DFT results

According to rev-vdW-DF2, a sheet of SnGeS2 (P21/m) (2 layers) (remark: doubtful) has a cleavage energy of 0.48 J/m². According to PBE, ordered Zn₀.₇₅Cd₀.₂₅O (#215) has a density of 5.784 g/cm³, a mean distance to the nearest neighbour of 2.036 Å, a lattice constant a of 4.747 Å, a mean distance from Cd to its 4 nearest neighbours of 2.196 Å and a mean distance from Zn to its 4 nearest neighbours of 2.013 Å. According to PBEsol, a neutral vacancy on the Mg sublattice in InGaMgO₄ (#160) (supercell of 28 atoms) has a net spin moment of the cell of 2 μB and a largest spin moment on one atom of 0.366 μB. At the PBEsol level, the (010) surface of GeSiN2O (Cc) (8.5 Å film) shows an electron affinity of 4.39 eV. At the AM05 level, the (100) surface of TiSnO4 (I-4m2) (3.9 Å film) shows a surface energy of 0.57 J/m². At the PBEsol level, a (11-20) film of InGaPAs (approximately 8 Å thick, indexed in the ordered unit cell, with N on the outermost As sites) shows an electron affinity of 4.27 eV. At the HSEsol level, ordered AlP₀.₅Sb₀.₅ (112̄0) (#156) (slab thickness = 4.1 Å) shows an ionization potential of 5.99 eV. According to vdW-DF-cx, LiAlS₂ (112̄0) (#160) (slab thickness = 9.4 Å) (remark: doubtful: it includes the strain energy of another functional's geometry) has a surface energy of 0.55 J/m². According to LDA, a Pt dopant on a Cr site in CuCr₂S₄ (#141) (site fraction 1/8) has a density of states within about 0.4 eV of the Fermi level of 0.371 states/eV per atom, a spin polarisation near the Fermi level of 71.27 %, a net spin moment of the cell of 18.04 μB and a largest spin moment on one atom of 2.733 μB. According to PBE, a neutral La vacancy in ZnLa2TiO6 (R-3) (30-atom cell) has a mean outward shift of the defect site's first shell of neighbours of 0.257 Å and a largest shift of a host atom of 0.258 Å. According to MACE-MPA-0 (machine-learned potential), Cs3CuAu2Zr3N6 (C222) (remark: doubtful: the cell and its end members may not have kept one structure) has an energy of mixing from CsCuZrN2 and CsAuZrN2 in the P-4m2 structure of -9.707 meV/atom. According to PW91, a C dopant on a P site (site 2 of 5) in Ga₄Al₄P₅As₃ (#8) (site fraction 1/10) (remark: doubtful: it includes the strain energy of another functional's geometry) has a substitution energy of 2.68 eV.